Calculated properties

| crystal | theory | remark | result |
|---|---|---|---|
| Rh(001)/CaTiO₃(001) (orthorhombic perovskite type) interface | r²SCAN+rVV10 | this method failed a lab check: a work of adhesion's change between two substrates | W_sep 1.59 J m⁻²; adhesion work (no more than twice the surface energy of the metal) 1.59 J m⁻²; contact angle θ 119 ° |
| Fm-3m Pt(100) on Pnma Ru4Si3(001) | r²SCAN+rVV10 | - | W_sep 4.51 J m⁻²; d_min (film–substrate) 2.22 angstrom; ΔΦ (Pt relative to Ru₄Si₃) 1.22 eV |